Simulation summary

formula; symmetry; case; theory; remark; result; experiment
CP5Zr6; C2/m, no. 12; -; DFT (PBE); -; DOS within ~0.4 eV of E_F 0.358 states/eV per atom; -
Cd4Se2Te3Zn; Imm2, no. 44; -; DFT (PBE); -; cell volume per atom 32.4 Å^3/atom; -
Au2In2O3S3; C2, no. 5; -; r2SCAN meta-GGA; doubtful: it includes the strain energy of another functional's geometry; ΔE_f -0.65 eV per atom; -
HP3-silicon(IV) sulfide; -; -; PET-OMat-S+D3(BJ) (machine-learned potential); -; lowest zone-center optical phonon frequency (negative if imaginary) 122.9 1/cm; -
CaO2Sr; P4/mmm, no. 123; -; DFT (PBEsol); -; ΔE_f -2.90 eV per atom; -
C2MoV; Pmma, no. 51; +1.5% biaxial (010) strain at constant perpendicular cell length; DFT (PBE); -; calculated bandgap energy 0.00 eV; -
Ba2O6RuTa; P4/mmm, no. 123; under biaxial strain of +3% in the (001) plane; HSE06 hybrid DFT; -; calculated bandgap energy 0.00 eV; -
Al2Cu; P4/mmm, no. 123; -; WC; -; calculated bandgap energy 0.00 eV; Al2Cu (Al2Cu type, I4/mcm): band gap = 0 eV (a metal, no gap)